Simulation summary

Calculations on the reaction Ru(CH2CHCHCH2)(PhEt)* + O* → Ru(cyclo[C(CH2CH2)CHCHCHCHCH])(CH2CHCHCH2)* + OH* on Ru(10-15) (PhEt: ethylbenzene) with RPBE//rev-vdW-DF2 (remark: only an estimate, as no saddle converged; further bonds break past the saddle) yield a barrier height from the separately adsorbed reactants of 2.14 eV.

Calculations on MoCl2* + H* → MoCl* + HCl* on Mo(110) with rev-vdW-DF2 (remark: this method missed its lab check; probably too high; only an estimate, as no saddle converged) yield a barrier height from the separately adsorbed reactants of 3.10 eV.